the study of doping limits (r²SCAN, against HSE06's band edges) run on InGa2AlO6 (Pna21) finished: n-type Fermi-level pinning position below the conduction band edge = -0.47 eV
r²SCAN+rVV10 run on Y3Au3Sb4 (I-43d), (110)-oriented surface (remark: about 0.4 eV less on a face of like energy) finished: semilocal EA = 4.20 eV, depth of the valence band maximum below the vacuum level in semilocal DFT = 4.98 eV
DFT-r2SCAN run on PuMnAl2 (Cmcm) finished: formation enthalpy = -0.39 eV per atom
the study of doping limits (r²SCAN, against HSE06's band edges) run on CuCd2GaTe4 (I-42m) finished: n-type Fermi-level pinning position below the conduction band edge = 0.36 eV, p-type pinning energy relative to the VBM = 0.23 eV
DFT-r2SCAN run on iron distannide (Fddd) finished: density ρ = 8.25 g/cm³, signed distance to the hull of all other phases (positive above) = 159 meV per atom, E_coh = 3.57 eV per atom, electronic density of states at the Fermi level N(EF) = 0.40 per eV per atom
the study of adsorption in HSE06 (starting from r²SCAN's structures) run on LuYO2(O2) (Cm), (010) surface finished: E_ads of OH (HSE06) = 0.47 eV
r²SCANh run on AgMg15S16 (I4/mmm) finished: density ρ = 2.88 g/cm³, signed distance to the hull of all other phases (positive above) = 32 meV per atom
HSE06 with spin-orbit coupling where it matters, averaged at 300 K, over all directions run on Ho2CuGe4O12 (P-1) (remark: without spin-orbit coupling) finished: average hole effective mass (HSE06) = 2.35 m₀
r²SCAN+rVV10 run on NiGa31Sb24As8 (Cm) finished: shear modulus of elasticity = 32 GPa, elastic modulus (E) = 81 GPa
DFT-r2SCAN run on Nb4GaC2 (P63/mmc), (10-10) surface finished: work function φ = 4.18 eV
DFT-r2SCAN run on La3Tl (Pm-3m), (111)-oriented surface finished: surface energy σ = 0.75 J/m²
RPBE run on Ta4N5 (I4/m), compare: mixture finished: GGA-RPBE energy gap = 0.00 eV
a search for surface states (r²SCAN+rVV10) run on Ag2MgSnTe4 (I-4), face: (1 0 2) finished: theoretical total in-gap energy width of surface states = 0.10 eV, theoretical in-gap extent of occupied surface states above the bulk VBM = 0.08 eV, theoretical energy depth to which empty surface states extend into the bandgap = 0.02 eV
DFT-r2SCAN run on Hf3ZrO8 (P-4m2), (101)-oriented surface finished: surface energy σ = 1.09 J/m²
DFT-r2SCAN run on BeGeN2 (Pmc2_1) finished: formation enthalpy = -0.77 eV per atom
DFT-r2SCAN run on nickel digermanide (Cmce) (remark: +0.69 eV and +0.23 eV on other faces) finished: r2SCAN adsorption energy of N relative to that of O = 0.585 eV
DFT-r2SCAN run on double perovskite Ba2LuSbO6, (210)-oriented surface finished: surface energy σ = 1.41 J/m²
G0W0 with the Bethe-Salpeter equation (from r²SCAN) run on SrBi2O6 (P-31m) finished: lowest zero-momentum exciton energy EX (G0W0/BSE) = 2.94 eV, theoretical excitonic binding energy entering the optical bandgap = 0.39 eV
DFT-r2SCAN run on NiPd3 (Pm-3m) finished: maximum local magnetic moment = 1.05 Bohr magnetons, spontaneous magnetization = 0.42 T, absolute DOS spin polarization at EF = 71 %, ferromagnetic stabilization energy relative to the lowest competing magnetic order = 77 meV per magnetic atom
r²SCAN+rVV10 run on Li3Hg3Sn (R3m) finished: volume = 19.1 A^3/atom
DFT-r2SCAN run on Ti2NbSi (P42/n) finished: density ρ = 5.46 g/cm³, signed distance to the hull of all other phases (positive above) = 25 meV per atom, E_coh = 5.63 eV per atom, electronic density of states at the Fermi level N(EF) = 0.79 per eV per atom
DFT-r2SCAN run on YTa2N4 (Pnma), (201)-oriented surface finished: surface energy σ = 1.79 J/m²
HISS run on NaAgO (I4/mmm) finished: theoretical bandgap energy Eg from HISS = 3.00 eV, theoretical Eg^dir − Eg (HISS) = 0.24 eV
RPBE run on BaGa2As2 (P2_1/c), (121)-oriented surface finished: carbon adsorption energy calculated with the RPBE functional = 4.18 eV
DFT-r2SCAN run on Cr2Rh2C (R-3m) finished: density ρ = 9.43 g/cm³, signed distance to the hull of all other phases (positive above) = 90 meV per atom, E_coh = 5.12 eV per atom, electronic density of states at the Fermi level N(EF) = 0.72 per eV per atom
DFT-r2SCAN run on orthorhombic calcium hafnate (Pnma), (100)-oriented surface finished: surface energy σ = 1.50 J/m²
r²SCAN+rVV10 run on Zr5Ge3 (P6_3/mcm) finished: average surface energy γ_avg of the Wulff particle = 2.071 J/m², percentage area of the main crystallographic form in the equilibrium habit = 36 %, flatness of the Wulff polyhedron = 1.1, elongation of the equilibrium morphology = 1, particle sphericity from the Wulff construction = 0.96, formation energy of a 5 nm nanoparticle = -0.580 eV per atom
r²SCAN+U run on BiSc11W12O48 (P2/m) finished: shear modulus of elasticity = 98 GPa, elastic modulus (E) = 254 GPa
r²SCAN with the RPA's correction run on NaBiO2 (C2/c), neutral O vacancy finished: RPA-corrected oxygen vacancy formation energy = 3.54 eV
r²SCAN+rVV10 run on TlAg2GaTe4 (I-4), (103)-oriented surface finished: surface energy σ = 0.43 J/m²
DFT-r2SCAN run on dinickel silicide (P-62m) finished: spin polarization of the current (negative for minority spin) = 0.00 %, smallest principal plasma frequency = 3.57 eV, plasma frequency maximized over polarization directions = 4.80 eV, ρλ = 14.8 10⁻¹⁶ Ω m², resistivity × electron MFP, best axis = 9.5 10⁻¹⁶ Ω m², (ρλ)_max (worst axis) = 20.4 10⁻¹⁶ Ω m²
DFT-r2SCAN run on ZrNbN2 (P4/mmm) finished: net spin moment = 0.00 Bohr magnetons per atom